Os4Ga (I4/m, no. 87)
functional: PBEsol
calculated energy band gap: 0.00 eV